- orthorhombic TiPdSi2 (space group Pmc2_1), (001) plane strained biaxially by +3%: PBEsol unit-cell edge length a 3.843 Å, b-axis lattice constant 4.900 Å, cell parameter along the c axis 6.270 Å, density 5.919 g/cc, average nearest-neighbor distance 2.488 Å, min. Si–1NN distance 2.479 Å
- monoclinic ordered Ge0.625Si0.375 (space group Cm), (001) plane strained biaxially by -1.5%: PBE unit-cell edge length a 26.75 Å, b-axis lattice constant 3.923 Å, cell parameter along the c axis 6.922 Å, density 4.219 g/cc, average nearest-neighbor distance 2.408 Å, min. Ge–1NN distance 2.400 Å